Computed values

| formula | symmetry | case | theory | result |
|---|---|---|---|---|
| NiAs-type ScTe | - | ε = -2.4% along [11-20], all other strain components zero | LDA | density of states within about 0.2 eV of the Fermi level 0.849 states/eV per atom |
| MnWB | P4/mbm | - | HSE | density of states within about 0.4 eV of the Fermi level 0.248 states/eV per atom; spin polarisation near the Fermi level -15.81 % |
| ZrSn2S2Te2Se2 | C2/m | - | rev-vdW-DF2 | density of states within about 0.2 eV of the Fermi level 0.294 states/eV per atom |
| Cu5Si | Amm2 | - | PET-MAD-S 1.6 (machine-learned potential) | shear modulus (Hill average) 54.54 GPa; Young's modulus (Hill average) 145.2 GPa; Poisson's ratio (Hill average) 0.331; longitudinal speed of sound in a polycrystal 5.117 km/s; transverse speed of sound in a polycrystal 2.571 km/s; elastic Debye temperature 379.2 K |